{"formula": "Si vacancy with added 2 H near the interface of HfO2/SiO2 on Si(001)", "case": "3.0 Å beneath the top (001) surface of Si in contact with SiO2, interface 1", "xc": "HSE06", "remark": "one site in one model; not checked against measurements", "binding energy (positive if bound) relative to 2 separate atoms of interstitial H 6.5 Å into the Si (Fermi level at the CBM of Si) [eV]": 3.88}